Simulation summary

* amorphous In-Ga mixed oxide with a molar In-to-Ga ratio of 1:2, Ga atom (bonded to 4 O; 3.96 Å from the defect) at an O vacancy (charge +2; the missing O was bonded to 1 In and 2 Ga; nearest metals In at 2.4 Å, Ga at 2.5 Å, Ga at 2.6 Å, Ga at 2.8 Å and Ga at 3.2 Å): r2SCAN meta-GGA (remark: not checked against measurements; a learned potential made the glass; includes a lasting rearrangement of the glass; without the cell's charged background, about 0.2 eV higher per unit of positive charge; with the core hole its sign may differ) ΔE<sub>B</sub>(Ga 1s, initial state) with respect to the pristine-film Ga average -0.17 eV, Ga 1s binding energy shift without final-state effects, relative to the same atom in the absence of the defect -0.11 eV
* beta-Si<sub>3</sub>N<sub>4</sub> (space group P6<sub>3</sub>/m, #176), pair made of an oxygen dopant on a nitrogen site and a silicon antisite on the nitrogen site, charge -1, spin 1/2, on the N site with 3 Si at a mean 1.74 Å and the N site with 3 Si at a mean 1.74 Å, about C1 symmetry, nucleus: O with 2 Si at 1.59 to 1.66 Å, part of the defect, 2.54 Å from the atom with the most spin: r2SCAN on HSE06 geometries ¹⁷O quadrupole coupling constant -4.43 MHz, spin density integrated over the atom's Voronoi cell 0.072 electrons
* TiSi2 (space group Cmcm), Ge migration by the interstitial mechanism, axes a < c < b: r2SCAN meta-GGA μ(Ge) in the lowest-energy state 0 μ_B, relaxation volume Ω<sub>rel</sub> of the lowest-energy state 22.8 Å³, d<sub>min</sub>(Ge-Si) in the lowest-energy configuration 2.43 Å, d<sub>min</sub>(Ge-Ti) in the lowest-energy configuration 2.60 Å
* In1 P1 (space group F-43m, #216), Cu substituting for In at the In-core Lomer edge dislocation, Burgers vector 1/2⟨110⟩, line along ⟨110⟩, glide plane (001), core structure: 5/7 ring, one defect per 16.7 Å of line: HSE06 on r2SCAN geometries (remark: the same calculation in r2SCAN missed its lab check in Si; may be much too strong, as the cell's other dislocations add to the shear; the crystal between the cell's cores is strongly sheared) E<sub>b</sub> to the dislocation (q = 0, E<sub>b</sub> > 0 attractive) 1.61 eV
* a free-standing (111) film of 6 cation layers cut from polar orthorhombic (Pca21) Hf0.5Zr0.5O2, polar axis c, Hf and Zr in alternate planes, with 1 × (OH⁻ added on the positive face and H⁺ added on the negative face), doped with 1 Ge for Hf per 45 Å² cell, dopants in the middle layers: one-shot HSE06 on r2SCAN+rVV10 orbitals and geometries (remark: not checked against measurements; sensitive to the arrangement of H; the k-mesh can miss a band edge) ionization energy (IE) of the surface toward which the polarization points 7.36 eV, IP on the negative side of the polarization 6.45 eV, E<sub>vac</sub> − E<sub>CBM</sub> at the positive polar face 2.37 eV, electron affinity χ of the negatively poled surface 1.46 eV, calculated bandgap energy (counting any surface states) 4.99 eV
* amorphous In-Zn mixed oxide with a molar In-to-Zn ratio of 1:3, Zn atom (bonded to 4 O; 2.71 Å from the defect) at an O vacancy holding two H (charge +2; as one H on metal and a hydroxyl; the missing O was bonded to 4 Zn; nearest metals Zn at 1.9 Å, Zn at 1.9 Å, Zn at 2.1 Å, Zn at 3.2 Å and Zn at 3.4 Å): LAK on r2SCAN geometries (remark: such values missed their lab check; a learned potential made the glass; the sign means little, as η is near 1) zinc-67 quadrupolar coupling C_Q -19.2 MHz
* In3AlAs4 (space group P-43m), Rh on In's site, an ordered alloy: DD-RSH-CAM (remark: spin-orbit coupling matters here, and is left out; less sure for a partly filled d or f shell) (−1/0) CTL above the VBM 0.76 eV, (−1/0) CTL below the CBM 0.39 eV
* amorphous InGaZnO4 with 6.9 OH per nm², band of the antisymmetric deformation of SiH3 bonded to O (mixed with the umbrella of SiH3 bonded to O; Si-O stretch of O bonded to Ga and Si; the higher in wavenumber of 2 such; one mode per cell) at the reacting site before the step O-SiH3* + H2O → O-SiH2(OH)* + H2 (earlier: SiH3(NiPr2) binds at O-H and loses NiPr2 as HNiPr2), 1.2 nm² cell: DFT (PBEsol) (remark: such values missed their lab check in r2SCAN+rVV10; one small patch, and a learned potential made the glass) ω<sub>harm</sub> 939 1/cm
* amorphous Ga-Zn mixed oxide with a molar Ga-to-Zn ratio of 5:1, O atom (bonded to 3 Ga; 2.89 Å from the defect) (the lower in coupling of 2 such) at interstitial H (charge -1; as a hydroxyl; nearest metals Ga at 2.3 Å, Zn at 2.4 Å, Ga at 2.6 Å, Ga at 3.1 Å and Zn at 3.2 Å): r2SCAN meta-GGA (remark: such values missed their lab check; a learned potential made the glass; metals trap two of the electrons) electric quadrupole coupling constant C_Q of the O-17 nucleus 5.45 MHz, EFG asymmetry parameter η 0.51
* amorphous In-Ga mixed oxide with a molar In-to-Ga ratio of 2:1, O atom (bonded to 2 In and 1 Ga; 3.02 Å from the defect) at interstitial H (charge +1; as a hydroxyl; nearest metals Ga at 2.6 Å, In at 2.7 Å, In at 2.8 Å, In at 2.8 Å and Ga at 3.1 Å): LAK on r2SCAN geometries (remark: such values missed their lab check; a learned potential made the glass) electric quadrupole coupling constant C_Q of the O-17 nucleus 2.85 MHz
* amorphous-phase Ga<sub>2</sub>O<sub>3</sub>, one N2 molecule: rev-vdW-DF2 on r2SCAN+rVV10 geometries (remark: not checked against measurements; a learned potential made the glass; for the intact gas, which may also react with the glass; in some cells one of the path's saddles is unconfirmed, so the barrier may be too low, or a lower path may be missing, or the barrier is only a lower bound for its path) median activation energy of permeability for 5 model cells (peak of the lowest-barrier path across the glass, gas-phase reference) 4.18 eV, median diffusion activation energy E<sub>D</sub> (5 cells, maximum along the most favourable pathway through the glass, measured from the most stable site) 3.34 eV
* Ni (space group Fm-3m, #225), freestanding 2.94 nm (100) film, 17-atomic-layer film with current flowing along [011] at 300 K: DFT (PBEsol) (remark: not checked against measurements) ballistic-limit G/W 62.3 G₀/nm, ballistic electrical conductance divided by cross-section area 1.64 ×10¹⁵ S/m², area-normalized ballistic conductance relative to bulk 0.862, conductivity ratio σ/σ<sub>bulk</sub> assuming equal, constant relaxation times 0.805, ratio of majority-spin to total ballistic conductance 31 %
* gaseous MoCpCl2, name: dichloro(cyclopentadienyl)molybdenum: binary-encounter-Bethe (BEB) theory on G0W0 levels//ωB97X-D3(BJ) (remark: not checked against measurements) total ionization cross section at an incident electron energy of 8 eV 0.0249 Å², total ionization cross section at an incident electron energy of 10 eV 0.400 Å², total ionization cross section at an incident electron energy of 12 eV 1.71 Å², total ionization cross section at an incident electron energy of 15 eV 5.00 Å², total ionization cross section at an incident electron energy of 20 eV 10.5 Å², total ionization cross section at an incident electron energy of 30 eV 17.8 Å²
* Si (space group Fd-3m, #227), Si-site O impurity at the 90-degree Shockley partial dislocation, Burgers vector 1/6⟨112⟩, line along ⟨110⟩, glide plane (111), core structure: glide set, with the single-period reconstruction, one defect per 15.4 Å of line: HSE06 on r2SCAN geometries (remark: the same calculation in r2SCAN missed its lab check) dislocation binding energy for a Fermi level 0.1 eV above the valence band maximum, positive if attractive 2.66 eV, dislocation binding energy for a Fermi level 0.98 eV above the valence band maximum, positive if attractive 2.49 eV
* HCl-adsorbed rutile GeO<sub>2</sub>(110) (surface density 3.7 HCl nm⁻², no preadsorbed species), 1.07 nm² surface cell: r2SCAN+rVV10 (remark: sensitive to the slab's thickness) total number of ruptured back bonds in the cell 0
* Cd-substituted InAlP<sub>2</sub> (P-4m2, 12.5% of the In sublattice, dopant concentration 1.4×10²¹ cm⁻³), atomically ordered alloy, neutral dopants on a regular lattice, r2SCAN cell of the dopant-free crystal, SOC off: r2SCAN meta-GGA (remark: the same calculation in HSE06 missed its lab check) optical effective mass of the undoped host at the same hole concentration in the rigid-band approximation 0.694 m_e, rigid-band unscreened plasma energy of the pristine host at equal hole density 1.64 eV
* gaseous V(vinyl)Cl3, name: trichloro(vinyl)vanadium: B2GP-PLYP-D3(BJ)//ωB97X-D3(BJ) (remark: not checked against measurements; this method's vertical and adiabatic electronic energies are in an impossible order, so at least one is poor) vertical IE 8.16 eV, adiabatic ionisation potential (AIP) for forming the rearranged cation 8.78 eV
* bare CoSi2(111), ending in a Si-Co-Si trilayer, Cl atom (bonded to Mo, and to Si of the surface; one of 2 alike) of intact adsorbed MoOCl4, coverage 0.91 per nm²: r2SCAN ΔSCF on r2SCAN+rVV10 geometries (remark: its lab check passed, but had no case like this; partly dissociated, with a bond stretched by over 18%; at best metastable, as a reacted form is lower) Cl 2p3/2 binding energy (referenced to the Fermi level, calibrated to one measured line) 198.72 eV
* amorphous In-Ga-Zn oxide (In:Ga:Zn = 1:3:6), O atom (of a hydroxyl; neighbours Ga at 1.89 Å (which has 4 O), Zn at 2.10 Å (5 O), Zn at 2.21 Å (4 O); H at 0.977 Å; 0.98 Å from the defect) at interstitial H (charge +1; as a hydroxyl; nearest metals Zn at 2.3 Å, Ga at 2.5 Å, Ga at 2.6 Å, Zn at 2.7 Å and Ga at 3.1 Å): r2SCAN meta-GGA (remark: not checked against measurements; a learned potential made the glass; without the cell's charged background, about 0.2 eV higher per unit of positive charge; with the core hole its sign may differ) ΔE<sub>B</sub>(O 1s, initial state) with respect to the pristine-film O average 1.48 eV, O 1s binding energy shift without final-state effects, relative to the same atom in the absence of the defect 1.86 eV
* wurtzite ZnO (space group P6<sub>3</sub>mc, #186), pair made of a sulfur dopant on an oxygen site and a sulfur dopant on an oxygen site, charge +1, spin 1/2, about Cs symmetry, nucleus: Zn with 3 O at 1.94 to 1.95 Å and 1 S at 2.29 Å, 2.29 Å from the atom with the most spin, mean of 2 alike: PBEsol on HSE06 geometries (remark: this charge is never the stable one) ⁶⁷Zn quadrupolar coupling constant C<sub>Q</sub> 16.7 MHz, spin density integrated over the atom's Voronoi cell 0.006 electrons
* hydroxylated (0001) slab of hexagonal La<sub>2</sub>O<sub>3</sub> bearing 10.0 OH per square nanometer of surface, reaction O-TaCl4* + H2O → O-TaCl3(OH)* + HCl (co-reactant's ligand exchange; following O-H* + TaCl5 → O-TaCl4* + HCl; the grafted Ta is bonded to two O of the surface; one surface proton has also moved), 1.20 nm² surface cell: RPBE//r2SCAN+rVV10 (remark: not checked against measurements; that state lies past the path's highest saddle) energy of adsorption before reaction, with negative values for bound states -0.34 eV
* adsorbate-free Mo(110), Cl atom (bonded to Al, and to Mo of the surface) of intact adsorbed AlMeCl2, adsorbed at a surface density of 0.89 × 10¹⁴ per cm²: PBEsol ΔSCF on r2SCAN+rVV10 geometries (remark: not checked against measurements; at best metastable, as a reacted form is lower) core-level Cl 2p3/2 binding-energy shift (relative to Cl bonded to Al in gaseous AlMeCl2, after adding the adsorbate-free surface's work function) -2.22 eV
* decomposition of SiH<sub>3</sub>CH<sub>3</sub>* to CH<sub>3</sub>* + SiH<sub>3</sub>* on PF<sub>3</sub>-covered Co/Si-terminated CoSi(100) at 4.3 PF<sub>3</sub>/nm², surface cell area 1.17 nm²: rev-vdW-DF2 (remark: not checked against measurements) surface reaction energy ΔE, each adsorbate in its own cell 0.05 eV
* amorphous Ga-Zn mixed oxide with a molar Ga-to-Zn ratio of 1:2, O atom (bonded to 1 Ga and 3 Zn; 2.88 Å from the defect) at an O vacancy holding one H (charge +1; as H on metal; the missing O was bonded to 2 Ga and 1 Zn; nearest metals Zn at 1.9 Å, Ga at 2.0 Å, Ga at 2.4 Å, Zn at 3.2 Å and Ga at 3.3 Å): LAK on r2SCAN geometries (remark: such values missed their lab check; a learned potential made the glass) electric quadrupole coupling constant C_Q of the O-17 nucleus -2.55 MHz
* O2 Ru1 (space group P4<sub>2</sub>/mnm, #136), carbon in an interstitial position, most stable site, C taken from diamond: r2SCAN+rVV10 on rescaled r2SCAN geometries (remark: not checked against measurements; run without spin, though r2SCAN would give the crystal moments) solution energy E<sub>sol</sub> excluding zero-point energy 2.66 eV
* gaseous ScCl2(NCO), name: dichloro(isocyanato)scandium: binary-encounter-Bethe (BEB) theory on G0W0 levels//ωB97X-D3(BJ) (remark: not checked against measurements) maximum total electron-impact ionization cross section 14.7 Å², electron energy at the ionization cross section maximum 76 eV
* Al1 Ga1 Sb2 (space group P-4m2, #115), lead dopant on a gallium site, ordered alloy: r2SCAN+rVV10 Bader charge of the Pb atom in charge state +1 0.26 e, Bader charge of the Pb atom in charge state 0 0.30 e
* cyclo[CCH2CHCHCHCHCH2CH] adsorbed on Al/Cu-terminated θ-CuAl2(101): rev-vdW-DF2 (remark: the surface itself rearranges) total net Bader charge summed over the adsorbate atoms -2.04 e, adsorption-induced work function change at a coverage of one adsorbate per 1.41 nm² -0.46 eV, largest harmonic frequency of the adsorbed species 2988 1/cm
* diffusion of the pair of substitutional F and a vacancy on N sites along the (10-12) twin boundary in WC-type TaN: r2SCAN meta-GGA (remark: not checked against measurements) migration energy barrier in the [1-210] direction 3.35 eV, migration energy barrier in the [10-1-1] direction 5.13 eV, lowest-direction migration energy relative to bulk -0.56 eV, migration barrier in the easiest direction minus the bulk's, plus the segregation energy -5.77 eV
* adsorbate-free Cu(111), surface Cu atom (bonded to 9 Cu, and to O of the adsorbate; 0.1 Å above the adsorbate-free surface's top heavy atom; one of 2 alike) beside the adsorbed product of the step Cu(acac)2 → Cu(acac)* + acac*, adsorbed at a surface density of 1.14 × 10¹⁴ per cm²: r2SCAN on r2SCAN+rVV10 geometries (remark: the product may have lower forms) Bader atomic charge q(Cu) in the electronic ground state 0.22 e, Bader charge on Cu in the core-hole state, including the charge of the hole 0.71 e
* reaction SiH3CH3* → CH3* + SiH3* on Ni/Si-terminated NiSi(111) precovered with 1.9 Me-amd per nm², 1.54 nm² cell, Me-amd: N,N'-dimethylacetamidinate: harmonic transition-state theory on rev-vdW-DF2 (remark: this method missed its lab check on clean surfaces' barriers; the layer rearranges into a higher form than its reference, and a lower one may exist; the barrier may be too high, as the path starts above the reactants' lowest state; the search may have missed a lower arrangement of the layer; only an estimate, as no saddle converged) log10 of the reverse rate coefficient in s⁻¹ per surface site at 300 °C, for unit coverages of the reacting species -8.8
* Hf1 O4 Zr1 (space group Pc, #7), pair made of a vacancy on the oxygen sublattice and a vacancy on the oxygen sublattice, two O sites: 2 Hf + 2 Zr at d̄ = 2.19 Å, and 2 Hf + 2 Zr at d̄ = 2.19 Å, M = 1 μB (q = -1), 0 μB (q = -2), metastable at q = -2: r2SCAN meta-GGA (remark: one charge is never the lowest (negative U); the host also self-traps holes; such energies were too low in their lab check) vertical optical emission energy, defect to valence band, charge -2 before capture 3.72 eV